isotropic Eliashberg theory in PBEsol run on Hf4PtAg (P4/mmm) finished: superconducting Tc within the isotropic approximation to Eliashberg theory = 0.2 K
r²SCAN+rVV10 run on Cr2GeSe4 (C2/m, monoclinic) finished: total magnetic moment per atom = 0.86 μB/atom
DFT (r2SCAN) run on TlSCN (Pbcm, orthorhombic) finished: total magnetic moment per atom = 0.00 μB/atom
hybrid DFT (HSE06) run on Mg3CdO4 (Cmmm, orthorhombic) finished: computed Eg (direct) = 4.26 eV, density = 5.01 g/cc, ΔE vs. competing phases = 76 meV atom⁻¹
DD-r²SCANH with spin-orbit coupling run on LiTl2InF6 (Fm-3m, cubic) finished: computed band-gap energy = 6.70 eV
r²SCAN+rVV10 run on Li2TaN2 (P-3m1, trigonal) finished: lowest plasma energy ħω_p over all polarisations = 1.14 eV, flat-surface solar absorptance = 50 %, −ε1/ε2 at 633 nm = 0.00, reflectance (633 nm) = 51 %
DFT (r2SCAN) run on AlSiCN (P3m1) finished: ΔEf = -0.93 eV per atom
DFT (r2SCAN) run on IrSiP (Pmn2_1, orthorhombic) (remark: without LO-TO splitting) finished: ω_max(Γ) = 508 1/cm
DFT-PBE run on LaMg3NiIn (Cmcm, orthorhombic) finished: ΔEf = -0.23 eV per atom
optB86b-vdW run on Hg4(BF4)F (P1, triclinic) finished: density = 7.44 g/cc, ΔE vs. competing phases = 18 meV atom⁻¹
optB86b-vdW run on Li2MgBiH (Immm) finished: volume per atom = 17.5 Å³ per atom
RPBE against the same structure run on MgTeO4 (Cmmm, orthorhombic), compare: structure finished: ΔE (RPBE) relative to the lower-lying structure in the trial report = 15 meV atom⁻¹